{"formula": "Pt2PdNi5", "sg": "R3m, No. 160", "xc": "r²SCAN", "remark": "doubtful: it includes the strain energy of another functional's geometry", "formation energy per atom [eV atom⁻¹]": 0.00}